Computed values

Crystal & Space group & Theory & Density of states within about 0.4 eV of the Fermi level [states/eV per atom] & Largest spin moment on one atom [μB] \\
\hline
MnY2Si2 & C2/m & HSE03 & 0.329 & 3.696 \\